Computed values

Compound & Case & Functional & Remark & C_Q (e²qQ/h) of ¹⁷O [MHz] \\
\hline
amorphous InGaZnO4 generated with a cooling rate of 3 K/ps & O atom (bonded to 1 In, 1 Ga and 1 Zn; 3.06 Å from the defect) at an O vacancy (charge +2; the missing O was bonded to 3 In; nearest metals In at 2.2 Å, In at 2.3 Å, In at 2.4 Å, Zn at 2.8 Å and Ga at 3.4 Å) & LAK on r2SCAN geometries & such values missed their lab check; a learned potential made the glass; includes a lasting rearrangement of the glass & 3.64 \\